DFT results

Task: estimate the PBEsol at r2SCAN's lattice result for the Be-P pair (Be$_{\mathrm{Ga}}$–P$_{\mathrm{N}}$) in wurtzite GaN (charge +1, C1 symmetry, local vibrational mode: the 2nd highest of 8).
Answer: harmonic vibrational frequency 786 cm⁻¹

Q: What does r2SCAN+rVV10 give for the band of the symmetric Zn-O stretch of O bonded to Al and two Zn (one mode per cell) at the reacting site after the step AlMe2* → AlMe* + Me* (earlier: AlMe3 monomer dissociates at its bond to Me) on bare amorphous-InGaZnO$_4$ surface (1.2 nm² supercell) (remark: such values missed their lab check in r2SCAN+rVV10; one small patch, and a learned potential made the glass; the product may have lower forms; less sure, as it couples to atoms that were held)?
A: The harmonic frequency is 393 cm⁻¹ and the harmonic freq. (deuterated, H → D) is 385 cm⁻¹.

Q: What does DFT-PBEsol give for the band of the symmetric C-H stretch of CH3 bonded to C (one mode per cell) at the reacting site after the step O-H* + Ru(EtCp)(dmpd) → O-Ru(EtCp)* + Hdmpd (dmpd = 2,4-dimethylpentadienyl) on hydroxylated monoclinic HfO2(-111), with 2.3 terminal OH and 2.3 bridging OH per nm² (1.3 nm² cell) (remark: such values missed their lab check in r2SCAN+rVV10; the product may have lower forms)?
A: The harmonic frequency is 2938 cm⁻¹.

Task: estimate the rev-vdW-DF2 result for the band of the bend of OH bonded to Si (mixed with the Si-O stretch of OH bonded to Si; motion of the slab's own bonds; the higher in wavenumber of 2 such; one mode per cell) at the reacting site after the step O-H* + MoOCl4 → O-MoOCl3* + HCl on α-cristobalite SiO2(101) with 4.9 single silanols per nm² (1.6 nm² cell) (remark: such values missed their lab check in r2SCAN+rVV10; the product may have lower forms).
Answer: harmonic frequency 933 cm⁻¹

Q: What does rev-vdW-DF2 give for the band of the umbrella of CH3 bonded to two Ru (mixed with the antisymmetric deformation of CH3 bonded to two Ru; one mode per cell) at the reacting site after the step AlMe3 → AlMe2* + Me* on bare Ru(0001) (1.0 nm² cell) (remark: such values missed their lab check in r2SCAN+rVV10; the product may have lower forms)?
A: The harmonic frequency is 1300 cm⁻¹.

Q: What does r2SCAN+rVV10 give for the band of the antisymmetric Mo-C stretch of C bonded to three Mo and O (mixed with the skeletal bend at C bonded to three Mo and O; one mode per cell) at the reacting site after the step Ru(dmbd)(CO)3 → Ru(dmbd)(CO)2* + CO* (dmbd = 2,3-dimethylbutadiene) on bare Mo(110) (1.1 nm² cell) (remark: such values missed their lab check in r2SCAN+rVV10; the product may have lower forms)?
A: The harmonic frequency is 316 cm⁻¹ and the harmonic freq. (deuterated, H → D) is 315 cm⁻¹.

Task: estimate the r2SCAN+rVV10 result for the band of the Ge-H stretch of GeH bonded to Ge and two Si (one mode per cell) at the reacting site after the step PH3(g) → PH2* + H* (at two bonded surface atoms (bare Ge and bare Ge)) on H-terminated Si(110) (apart from the reaction site) (1.3 nm² supercell) (remark: the product may have lower forms).
Answer: harmonic frequency 2062 cm⁻¹, Morse-estimated fundamental ν$_{01}$ 1982 cm⁻¹ and harmonic freq. (deuterated, H → D) 1468 cm⁻¹

Task: estimate the DFT-PBEsol result for the band of the Si-O stretch of OH bonded to Si (mixed with the bend of OH bonded to Si; motion of the slab's own bonds; one mode per cell) at the reacting site after the step O-H* + Hf(NMe2)4 → O-Hf(NMe2)3* + HNMe2 on Si0.5Ge0.5(100), with OH on each dimer's Si and H on its Ge, on alternate sides of the row (1.2 nm² cell) (remark: one random arrangement of the alloy; the product may have lower forms).
Answer: harmonic frequency 778 cm⁻¹

Q: What does HSE06 at r2SCAN's lattice give for the Be-vacancy pair (Be$_{\mathrm{Ga}}$–v$_{\mathrm{As}}$) in zinc-blende GaAs (F-43m) (charge 0, Cs symmetry, local vibrational mode: the 2nd highest of 3, mainly a stretch of As-Be)?
A: The harmonic mode frequency ω (64-site supercell, Brillouin zone sampled at one point) is 579 cm⁻¹.

Task: estimate the r2SCAN+rVV10 result for the band of the symmetric C-H stretch of CH3 bonded to N (one mode per cell) at the reacting site after the step SiMe3(NMe2) → SiMe3* + NMe2* on bare InP(110) (1.5 nm² cell) (remark: the product may have lower forms).
Answer: harmonic frequency 2895 cm⁻¹, Morse-estimated fundamental ν$_{01}$ 2763 cm⁻¹ and harmonic freq. (deuterated, H → D) 2080 cm⁻¹

Task: estimate the r2SCAN+rVV10 result for the band of the rock of NH2 bonded to Si (mixed with the motion of the slab's own bonds; 7 modes per cell) at the reacting site before the step N-H* + HfI4 → N-HfI3* + HI on β-Si$_3$N$_4$(0001) with 6.0 NH$_2$/nm² and 6.0 NH/nm² (1.5 nm² supercell) (remark: such values missed their lab check in r2SCAN+rVV10).
Answer: harmonic freq. (intensity-weighted avg.) 877 cm⁻¹ and harmonic freq. (deuterated, H → D) 703 cm⁻¹

Q: What does PBEsol at r2SCAN's lattice give for N on O's site next to Ti on Mg's site in MgO (Fm-3m) (charge 0, C4v symmetry, local vibrational mode: the only one, mainly a stretch of Ti-N) (remark: its lab check passed, but had no case like this)?
A: The harmonic vibrational frequency is 762 cm⁻¹.